According to DFT-HSE06, Ni substituting for Li in Li3NbO4 in I-43m (1 in 12) (remark: doubtful: it includes the strain energy of another functional's geometry) has a ΔE_sub of 3.05 eV.

According to DFT-r2SCAN, a Mg dopant on an In site (Mg(In)) in Au₃InBi₂ in No. 12 (1 of 6 replaced) (remark: doubtful: it includes the strain energy of another functional's geometry) has a ΔE_sub of -0.33 eV.

At the optPBE-vdW level, a Be dopant on a Si site (Be(Si)) in Hf₅Si₃ in No. 193 (1 of 12 replaced) shows a ΔE_sub of 1.59 eV.

According to DFT-HSE06, an Ag dopant on a Mg site (Ag(Mg)) in Mg₄Pd₃In in No. 123 (1 of 16 replaced) has a ΔE_sub of 0.66 eV.

According to SCAN, a Nb dopant on a Zr site (Nb(Zr)) in Zr₂Si (dizirconium silicide) in No. 140 (1 of 16 replaced) (remark: doubtful: it includes the strain energy of another functional's geometry) has a ΔE_sub of 0.31 eV.

According to DFT-r2SCAN, a Sc dopant on a Hf site (Sc(Hf)) (site 1 of 2) in Hf₃ZrC₄ in No. 123 (1 of 12 replaced) (remark: doubtful) has a ΔE_sub of 1.08 eV.

According to MS-B86bl, Pd substituting for Au (next to 11 Au, 1 Pt and 1 Sr) in SrPtAu11 in P-1 (1 in 22) (remark: doubtful: it includes the strain energy of another functional's geometry) has a ΔE_sub of -0.07 eV.

According to DFT (LDA), an Ag dopant on a Ge site (Ag(Ge)) in PdNiGe in No. 129 (1 of 8 replaced) (remark: doubtful: it includes the strain energy of another functional's geometry) has a ΔE_sub of 2.26 eV.

At the SevenNet-l3i5 (machine-learned potential) level, a Sr dopant on a La site (Sr(La)) (next to 6 La and 6 Sc) in La₂Sc in No. 155 (1 of 16 replaced) shows a ΔE_sub of 0.61 eV.

According to DFT-PBEsol, a Sb dopant on a P site (Sb(P)) (3-fold site) in Sr₃Ag₂Zn₂P₄ in No. 164 (1 of 12 replaced) has a ΔE_sub of 0.71 eV.

According to DFT-PBEsol, a La dopant on a K site (La(K)) in KAg₂ in No. 194 (1 of 12 replaced) (remark: doubtful) has a ΔE_sub of -0.67 eV.

According to DFT-r2SCAN, a Tl dopant on an In site (Tl(In)) (10-fold site) in Sr₃In₁₁ in No. 12 (1 of 22 replaced) has a ΔE_sub of 0.18 eV.